DFT results

CoPt9Sn2 [P4/mmm, #123], Zn incorporated on the Sn sublattice (Zn_Sn), 1 out of 4 / PBEsol+DMFT (remark: not the ground state) / largest persistent d-electron local moment in the paramagnet: 1.892 μ_B / largest unscreened (instantaneous) d-shell local moment: 2.075 μ_B
Nb2CoAl3 [P63/mmc, #194], (10-10) slab, 13.3 Å thick film / DFT-PBEsol / mean density of states in a window of roughly ±0.2 eV centred on EF: 0.638 states/eV per atom
Pd5CuIn2 [Pbam, #55], neutral vacant In site (Va_In), 32-atom supercell, elemental reference states / PET-OMat-S (machine-learned potential) / E_form: 2.9 eV
Zr2Cu2Ga3 [P21/m, #11], neutral antisite Cu on the Ga sublattice (Cu_Ga) (3-fold site), 28 atoms per supercell / DFT-PBEsol / mean density of states in a window of roughly ±0.4 eV centred on EF: 0.500 states/eV per atom